alpha-quartz SiO2 (P3221), interstitial Pt, charge -1, spin 1/2, about C1 symmetry, nucleus: O with 2 Si at 1.60 to 1.63 Å, 3.17 Å from the atom with the most spin / r2SCAN on HSE06 geometries (remark: this charge is never the stable one) / ¹⁷O quadrupole coupling constant -5.38 MHz / Voronoi spin population of the atom 0.018 electrons
sapphire (Al2O3), C replacing Al paired with N replacing O, charge -1, spin 1/2, about C1 symmetry, nucleus: O with 1 C at 1.44 Å and 3 Al at 1.95 to 2.12 Å, 1.44 Å from the atom with the most spin / r2SCAN on HSE06 geometries (remark: this charge is never the stable one) / ¹⁷O quadrupole coupling constant -8.56 MHz / Voronoi spin population of the atom 0.051 electrons